Formula	Symmetry	Case	measured	Theory	Remark	Surface energy [J/m2]
iron palladium	#166	(11$\bar{2}$0)-oriented surface, thickness t = 9.5 Å	-	PET-OMat-S (machine-learned potential)	-	1.73
hafnium(III) nitride	#194	(10$\bar{1}$0)-oriented surface, thickness t = 10.8 Å	-	PET-OMat-S (machine-learned potential)	-	1.54
Ge$_2$N$_2$O	#36	(110)-oriented surface, thickness t = 14.8 Å	-	DFT (PBEsol)	-	1.41
MgAl5	C2/m	(010) surface, 4.4 Å film	-	DFT (PBEsol)	-	1.04
GaAlO$_3$	#9	(010)-oriented surface, thickness t = 5.6 Å	-	DFT (r2SCAN)	-	1.20
CdHgSSe	#160	(11$\bar{2}$0)-oriented surface, thickness t = 6.4 Å	-	revPBE+D3(BJ)	-	0.51
cubic CsO$_4$Cl	-	(001)-oriented surface, thickness t = 8.1 Å	-	DFT (PBE)	-	0.05
Li$_2$PtSb	#216	(110)-oriented surface, thickness t = 18.0 Å	-	DFT (PBE)	-	0.61
NaKCl2	R-3m	(11-20) surface, 10.6 Å film	-	DFT (r2SCAN)	doubtful: it includes the strain energy of another functional's geometry	0.31
HfGeO4	I41/a	(001) surface, 7.9 Å film	-	SevenNet-l3i5+D3(BJ) (machine-learned potential)	-	1.25
CrSi	P213	(001) surface, 11.4 Å film	-	DFT (r2SCAN)	doubtful	2.31
GaAlN2	P3m1	(11-20) surface, 4.8 Å film	-	DFT (PBE)	-	2.00
theta-aluminium oxide	-	(001)-oriented surface, thickness t = 5.5 Å	Al2O3 (phase not stated): mean surface energy = 0.905 J/m² (polycrystal)	PET-OMat-S (machine-learned potential)	-	0.94
CdZnSb3I	Cc	(010) surface, 5.0 Å film	-	DFT-LDA	-	0.41
nickel monosilicide	#59	(010)-oriented surface, thickness t = 4.9 Å	-	DFT-LDA	doubtful: it includes the strain energy of another functional's geometry	2.04
MgTe	P63mc	(10-10) surface, 3.9 Å film	-	PBE+D3	doubtful: it includes the strain energy of another functional's geometry	0.43
Ni$_3$Ga$_4$	#12	(110)-oriented surface, thickness t = 10.9 Å	-	vdW-DF-C09	-	1.62
Sc$_3$In$_2$N$_5$	#12	(100)-oriented surface, thickness t = 18.4 Å	-	DFT (PBEsol)	-	2.46
α-elemental gallium	-	(010)-oriented surface, thickness t = 3.8 Å	Ga (Cmce): mean surface energy = 0.767 J/m² (283 to 293 K)	DFT-LDA	doubtful: it includes the strain energy of another functional's geometry	0.81
Ca$_3$Au	#62	(100)-oriented surface, thickness t = 7.8 Å	-	DFT (PBEsol)	-	0.58
1T-platinum ditelluride	-	(11$\bar{2}$0)-oriented surface, thickness t = 10.1 Å	-	MACE-MPA-0 (machine-learned potential)	-	0.66
MgZnO$_2$	#26	(010)-oriented surface, thickness t = 16.8 Å	-	DFT-LDA	doubtful: it includes the strain energy of another functional's geometry	1.57
tungsten hemiboride	#140	(101)-oriented surface, thickness t = 7.2 Å	-	DFT (PBEsol)	-	3.67
zirconium titanate	#13	(001)-oriented surface, thickness t = 12.7 Å	-	WC	doubtful: it includes the strain energy of another functional's geometry	1.16